Computed values

Calculations on the dissociation of adsorbed MoOCl2 into adsorbed MoCl2 and O on Mo(321) with harmonic transition-state theory on rev-vdW-DF2 (remark: this method missed its lab check on barriers) yield a log10 of the forward rate constant in s⁻¹ (200 °C) of 9.2, a log10 of the forward rate constant in s⁻¹ (300 °C) of 9.8, a log10 of the forward rate constant in s⁻¹ (400 °C) of 10.3 and a log10 of the backward rate constant in s⁻¹ (300 °C, per site at unit coverages) of 5.5. With harmonic transition-state theory on optB88-vdW//rev-vdW-DF2, we obtain for the dissociation of adsorbed CH3C(O)CHC(CH2)O into adsorbed CH2C(O)CHC(CH2)O and H on Ru(10-15) (remark: the same calculation in rev-vdW-DF2 missed its lab check on barriers) a log10 of the forward rate constant in s⁻¹ (200 °C) of 9.8, a log10 of the forward rate constant in s⁻¹ (300 °C) of 10.2, a log10 of the forward rate constant in s⁻¹ (400 °C) of 10.6 and a log10 of the backward rate constant in s⁻¹ (300 °C, per site at unit coverages) of 5.0. Calculations on the decomposition of the BN adsorbate to B and N adatoms on silicon-terminated TaSi2(10-12) with harmonic transition-state theory on rev-vdW-DF2 (remark: this method missed its lab check on barriers) yield a log10 of the forward rate constant in s⁻¹ (200 °C) of 3.9, a log10 of the forward rate constant in s⁻¹ (300 °C) of 5.5 and a log10 of the forward rate constant in s⁻¹ (400 °C) of 6.6. With harmonic transition-state theory on RPBE//rev-vdW-DF2, we obtain for the reaction SiI2N(C(CH3)(NCH(CH3)2))(CH(CH3)2)* → iPr-amd* + SiI2* on Si-terminated NiSi2(111) (iPr-amd: N,N'-diisopropylacetamidinate) (remark: a reactant or product has no intact minimum; further bonds break past the saddle) a log10 of the forward rate constant in s⁻¹ (200 °C) of 5.6, a log10 of the forward rate constant in s⁻¹ (300 °C) of 7.0 and a log10 of the forward rate constant in s⁻¹ (400 °C) of 7.9. With harmonic transition-state theory on rev-vdW-DF2, we obtain for the dissociation of adsorbed CH3CH2C(O)CHCHC into adsorbed CH3CHC(O)CHCHC and H on Rh(211) (remark: this method missed its lab check on barriers) a log10 of the forward rate constant in s⁻¹ (200 °C) of 10.1, a log10 of the forward rate constant in s⁻¹ (300 °C) of 10.7, a log10 of the forward rate constant in s⁻¹ (400 °C) of 11.1 and a log10 of the backward rate constant in s⁻¹ (300 °C, per site at unit coverages) of 7.2. With harmonic transition-state theory on RPBE//rev-vdW-DF2, we obtain for the surface reaction NiO(Me-amd)(ads) → NiO(ads) + Me-amd(ads) on Ni(111) (Me-amd: N,N'-dimethylacetamidinate) a log10 of the forward rate constant in s⁻¹ (200 °C) of 6.9, a log10 of the forward rate constant in s⁻¹ (300 °C) of 8.1, a log10 of the forward rate constant in s⁻¹ (400 °C) of 8.9 and a log10 of the backward rate constant in s⁻¹ (300 °C, per site at unit coverages) of 10.1. With harmonic transition-state theory on RPBE//rev-vdW-DF2, we obtain for the reaction HCO* → CO* + H* on Ni-terminated δ-Ni2Si(100) (axes b < a < c) a log10 of the forward rate constant in s⁻¹ (200 °C) of 7.6, a log10 of the forward rate constant in s⁻¹ (300 °C) of 8.7, a log10 of the forward rate constant in s⁻¹ (400 °C) of 9.5 and a log10 of the backward rate constant in s⁻¹ (300 °C, per site at unit coverages) of -1.8. With harmonic transition-state theory on rev-vdW-DF2, we obtain for the reaction HBr* + O* → OH* + Br* on Si-terminated hexagonal MoSi2(10-11) (remark: this method missed its lab check on barriers) a log10 of the forward rate constant in s⁻¹ (200 °C, per site at unit coverages) of 10.9, a log10 of the forward rate constant in s⁻¹ (300 °C, per site at unit coverages) of 11.1 and a log10 of the forward rate constant in s⁻¹ (400 °C, per site at unit coverages) of 11.2. Calculations on the dissociation of adsorbed CH3C(O)O into adsorbed CH2C(O)O and H on Cu(111) with harmonic transition-state theory on optB88-vdW//rev-vdW-DF2 (remark: the same calculation in rev-vdW-DF2 missed its lab check on barriers) yield a log10 of the forward rate constant in s⁻¹ (200 °C) of -7.0, a log10 of the forward rate constant in s⁻¹ (300 °C) of -3.7, a log10 of the forward rate constant in s⁻¹ (400 °C) of -1.3 and a log10 of the backward rate constant in s⁻¹ (300 °C, per site at unit coverages) of 7.4. Calculations on the surface reaction Al(C2H5)3Cl* + TiCl3* ⟶ Al(C2H5)2Cl* + Ti(C2H5)Cl3* on the Al-terminated Al3Ti(110) slab with harmonic transition-state theory on r2SCAN+rVV10//rev-vdW-DF2 (remark: the same calculation in rev-vdW-DF2 missed its lab check on barriers; may include the slab's own magnetism) yield a log10 of the forward rate constant in s⁻¹ (200 °C, per site at unit coverages) of 7.0, a log10 of the forward rate constant in s⁻¹ (300 °C, per site at unit coverages) of 7.8 and a log10 of the forward rate constant in s⁻¹ (400 °C, per site at unit coverages) of 8.4. With harmonic transition-state theory on r2SCAN+rVV10//rev-vdW-DF2, we obtain for the reaction SiClF* → SiCl* + F* on Si-terminated C54-TiSi2(111) precovered with 17.6 Si per nm² (1.36 nm² cell) (remark: the same calculation in rev-vdW-DF2 missed its lab check on clean surfaces' barriers; the surface itself rearranges; the layer rearranges into a lower form than its reference; the layer has a lower arrangement that the search missed; the search may have missed a lower arrangement of the layer) a log10 of the forward rate constant in s⁻¹ (200 °C) of 1.1, a log10 of the forward rate constant in s⁻¹ (300 °C) of 3.2 and a log10 of the forward rate constant in s⁻¹ (400 °C) of 4.6. With harmonic transition-state theory on r2SCAN+rVV10//rev-vdW-DF2, we obtain for the CHCCHCHC* → CCHCHC* + CH* reaction on aluminum-terminated γ-TiAl(110) (remark: the same calculation in rev-vdW-DF2 missed its lab check on barriers; the slab's lower magnetic state isn't used) a log10 of the forward rate constant in s⁻¹ (200 °C) of 8.0, a log10 of the forward rate constant in s⁻¹ (300 °C) of 9.0, a log10 of the forward rate constant in s⁻¹ (400 °C) of 9.7 and a log10 of the backward rate constant in s⁻¹ (300 °C, per site at unit coverages) of 3.3. With harmonic transition-state theory on RPBE//rev-vdW-DF2, we obtain for the Ni(PF3)3* fragmentation step giving Ni(PF3)2* + PF3* on a NiSi(111) slab with an Ni/Si mixed termination (remark: an earlier saddle may be higher) a log10 of the forward rate constant in s⁻¹ (200 °C) of 4.5, a log10 of the forward rate constant in s⁻¹ (300 °C) of 5.8, a log10 of the forward rate constant in s⁻¹ (400 °C) of 6.7 and a log10 of the backward rate constant in s⁻¹ (300 °C, per site at unit coverages) of 2.3. Calculations on CH3CCHCH(ads) → CH2CCHCH(ads) + H(ads) on Si-terminated PtSi(011) (axes b < a < c) with harmonic transition-state theory on rev-vdW-DF2 (remark: this method missed its lab check on barriers) yield a log10 of the forward rate constant in s⁻¹ (200 °C) of 1.9, a log10 of the forward rate constant in s⁻¹ (300 °C) of 3.8, a log10 of the forward rate constant in s⁻¹ (400 °C) of 5.1 and a log10 of the backward rate constant in s⁻¹ (300 °C, per site at unit coverages) of 1.9. With harmonic transition-state theory on RPBE//rev-vdW-DF2, we obtain for the formation of adsorbed 1,3-cyclohexadiene and O* from cyclo[CH(O)CH2CH2CHCHCH]* on W(110) (chd: 1,3-cyclohexadiene) a log10 of the forward rate constant in s⁻¹ (200 °C) of 10.2, a log10 of the forward rate constant in s⁻¹ (300 °C) of 10.7, a log10 of the forward rate constant in s⁻¹ (400 °C) of 11.1 and a log10 of the backward rate constant in s⁻¹ (300 °C, per site at unit coverages) of -2.2. With harmonic transition-state theory on rev-vdW-DF2, we obtain for CH2NH(ads) → CH2(ads) + NH(ads) on TiSi(210) (Si termination, cell axes b < c < a) (remark: this method missed its lab check on barriers) a log10 of the forward rate constant in s⁻¹ (200 °C) of 3.3, a log10 of the forward rate constant in s⁻¹ (300 °C) of 5.1, a log10 of the forward rate constant in s⁻¹ (400 °C) of 6.4, a log10 of the backward rate constant in s⁻¹ (300 °C, per site at unit coverages) of -5.1 and a log10 of the reaction probability per collision from the gas (300 °C) of 0.0. With harmonic transition-state theory on r2SCAN+rVV10//rev-vdW-DF2, we obtain for CH3NH(a) → CH3N(a) + H(a) on the (110) face of CsCl-prototype RuSi terminated by both Ru and Si (remark: the same calculation in rev-vdW-DF2 missed its lab check on barriers) a log10 of the forward rate constant in s⁻¹ (200 °C) of 4.9, a log10 of the forward rate constant in s⁻¹ (300 °C) of 6.3, a log10 of the forward rate constant in s⁻¹ (400 °C) of 7.3 and a log10 of the backward rate constant in s⁻¹ (300 °C, per site at unit coverages) of 3.0. With harmonic transition-state theory on optB88-vdW//rev-vdW-DF2, we obtain for the reaction H2O* → OH* + H* on Ir(111) precovered with 9.7 O per nm² (1.03 nm² cell) (remark: the same calculation in rev-vdW-DF2 missed its lab check on clean surfaces' barriers; the layer rearranges into a higher form than its reference, and a lower one may exist; the search may have missed a lower arrangement of the layer) a log10 of the forward rate constant in s⁻¹ (200 °C) of 0.1, a log10 of the forward rate constant in s⁻¹ (300 °C) of 2.2, a log10 of the forward rate constant in s⁻¹ (400 °C) of 3.7, a log10 of the backward rate constant in s⁻¹ (300 °C, per site at unit coverages) of 10.1 and a log10 of the reaction probability per collision from the gas (300 °C, if the layer doesn't block it) of -11.3. Calculations on splitting of chemisorbed Si3H8 into adsorbed SiH3SiHSiH3 and a hydrogen adatom on Si-terminated WSi2(112) with the tetragonal structure with harmonic transition-state theory on optB88-vdW//rev-vdW-DF2 (remark: the same calculation in rev-vdW-DF2 missed its lab check on barriers) yield a log10 of the forward rate constant in s⁻¹ (200 °C) of 8.6, a log10 of the forward rate constant in s⁻¹ (300 °C) of 9.2, a log10 of the forward rate constant in s⁻¹ (400 °C) of 9.6, a log10 of the backward rate constant in s⁻¹ (300 °C, per site at unit coverages) of -1.7 and a log10 of the reaction probability per collision from the gas (300 °C) of -2.0. Calculations on the reaction Rh(acac)* + H* → Rh* + Hacac* on Si-terminated MnP-type RhSi(011) (axes b < a < c) (Hacac: acetylacetone (enol), acac: acetylacetonate) with harmonic transition-state theory on r2SCAN+rVV10//rev-vdW-DF2 (remark: the same calculation in rev-vdW-DF2 missed its lab check on barriers; the saddle is only one stage's, and another may be higher; the barrier may be far too high, as the path may not begin at the reactant's lowest pose; DFT didn't follow the whole path) yield a log10 of the forward rate constant in s⁻¹ (200 °C, per site at unit coverages) of -5.5, a log10 of the forward rate constant in s⁻¹ (300 °C, per site at unit coverages) of -2.0, a log10 of the forward rate constant in s⁻¹ (400 °C, per site at unit coverages) of 0.5 and a log10 of the backward rate constant in s⁻¹ (300 °C, per site at unit coverages) of 11.1. With harmonic transition-state theory on r2SCAN+rVV10//rev-vdW-DF2, we obtain for *C2H5 → *CH3CH + *H on the Al/Ir-terminated IrAl(110) facet (remark: the same calculation in rev-vdW-DF2 missed its lab check on barriers) a log10 of the forward rate constant in s⁻¹ (200 °C) of 9.7, a log10 of the forward rate constant in s⁻¹ (300 °C) of 10.2, a log10 of the forward rate constant in s⁻¹ (400 °C) of 10.6 and a log10 of the backward rate constant in s⁻¹ (300 °C, per site at unit coverages) of 7.4. Calculations on CH2C(CH2)NH2* decomposition to CH2C(CH)NH2* + H* over Mo/N-terminated β-Mo2N(001) with harmonic transition-state theory on RPBE//rev-vdW-DF2 (remark: the program warned about an electronic state) yield a log10 of the forward rate constant in s⁻¹ (200 °C) of 7.8, a log10 of the forward rate constant in s⁻¹ (300 °C) of 8.6, a log10 of the forward rate constant in s⁻¹ (400 °C) of 9.2 and a log10 of the backward rate constant in s⁻¹ (300 °C, per site at unit coverages) of 6.3. With harmonic transition-state theory on RPBE//rev-vdW-DF2, we obtain for *CH3C(O)CC(CH3)O → *CH3CCC(CH3)O + *O on the Al/Rh-terminated RhAl(110) facet a log10 of the forward rate constant in s⁻¹ (200 °C) of 2.0, a log10 of the forward rate constant in s⁻¹ (300 °C) of 3.8, a log10 of the forward rate constant in s⁻¹ (400 °C) of 5.1 and a log10 of the backward rate constant in s⁻¹ (300 °C, per site at unit coverages) of 2.5. With harmonic transition-state theory on rev-vdW-DF2, we obtain for Ta(NH)Cl3* decomposition to TaCl3* and NH* over the N-terminated (10-11) facet of epsilon-TaN (remark: this method missed its lab check on barriers; the saddle has no imaginary mode on a rigid slab; the barrier may be too low, as DFT didn't follow the whole path) a log10 of the forward rate constant in s⁻¹ (200 °C) of 6.3, a log10 of the forward rate constant in s⁻¹ (300 °C) of 7.4, a log10 of the forward rate constant in s⁻¹ (400 °C) of 8.2 and a log10 of the backward rate constant in s⁻¹ (300 °C, per site at unit coverages) of 6.3.